Computed values

According to r2SCAN+rVV10, monoclinic C16H12CdN2O8 (No. 13) has a mean Bader charge (N) of -1.33 e, a mean Bader charge (H) of 0.15 e, a mean Bader charge (Cd) of 1.37 e, a mean Bader charge (C) of 0.60 e and a mean Bader charge (O) of -1.26 e. At the r2SCAN level, AgAlO2 (R3m) shows a mean Bader charge (Ag) of 0.55 e, a mean Bader charge (Al) of 2.58 e and a mean Bader charge (O) of -1.57 e.